LDA (VWN) gives hexagonal Sc$_{5}$Te$_{3}$ (P6$_{3}$/mcm) a DOS near E$_{F}$ (about ±0.4 eV) of 0.910 states/eV per atom.
MS1 predicts that Ru substituting for Zr in Al4Zr2C5 (R-3m) (1 in 8) has a DOS near E$_{F}$ (about ±0.4 eV) of 0.208 states/eV per atom.
PET-OMat-S (machine-learned potential) predicts that monoclinic MnRu$_{3}$Ir$_{2}$ (P2/m) has a V/N of 13.7 Å^3/atom.
TM gives a neutral Ga vacancy in hexagonal Ti$_{6}$CuGa$_{2}$ (P$\bar{6}$2m) (27-atom cell, from the pure elements) (remark: doubtful: it includes the strain energy of another functional's geometry) an E$_{form}$ of 3.26 eV.
r2SCAN predicts that a (1 1 0)-oriented tetragonal CdSn$_{3}$Se$_{4}$ surface (P4/mmm) (8.8 Å film) has an IP of 4.03 eV.
r2SCAN predicts that fergusonite LaNbO$_{4}$ has a ΔH$_{f}$ of -3.43 eV/atom.
PBEsol+DMFT predicts that the (11-20) surface of MgNi4P2 (R-3m) (3.8 Å film) has a calculated band gap of 0.00 eV.
r2SCAN predicts that neutral H in an interstitial position in monoclinic CaLa$_{2}$Se$_{4}$ (P2/m) (28-atom cell, from the pure elements) has an E$_{form}$ of 1.39 eV.
r²SCAN+D3(BJ) gives a sheet of WMoSe2Te2 (C2/m) (1 layer) (remark: doubtful) an EA of 4.19 eV.
OFR2 gives U2Pt2In (P4/mbm) (remark: not the ground state; doubtful: it includes the strain energy of another functional's geometry) a ΔH$_{f}$ of -0.56 eV/atom.
HSE06@PBE gives a (1 1 0)-oriented orthorhombic LaSO surface (Cmce) (8.0 Å film) a calculated E$_{g}$^dir of 3.160 eV.
HSE06 predicts that TaNbPd12Zn2 (I4/mmm) has a DOS near E$_{F}$ (about ±0.4 eV) of 0.247 states/eV per atom, a polycrystalline shear modulus in the Voigt-Reuss-Hill approximation of 83.74 GPa, a polycrystalline Young's modulus (Hill) of 217.7 GPa, an energy relative to the composition-weighted average of TaPd$_{6}$Zn and NbPd$_{6}$Zn in their P4/mmm forms of 0.002 meV/atom, an isotropic Poisson ratio (VRH) of 0.300 and an isotropic aggregate V$_{P}$ of 5.004 km s⁻¹.
rev-vdW-DF2+U gives Ba3CoTa2O9 (P-3m1) a highest spin magnetic moment among all atomic sites of 2.727 Bohr magnetons.
r2SCAN predicts that a (1 0 0)-oriented α-V$_{2}$O$_{5}$ surface (Pmmn) (3.5 Å film) has an IP of 8.03 eV.
r2SCAN predicts that a (1 1 0)-oriented cubic WMo$_{2}$Cr surface (F$\bar{4}$3m) (6.5 Å film) (remark: doubtful) has a work function φ of 4.72 eV.
r²SCAN+rVV10 gives orthorhombic MgHf$_{2}$O$_{5}$ (Cmcm) (remark: doubtful: it includes the strain energy of another functional's geometry) a ΔH$_{f}$ of -3.70 eV/atom.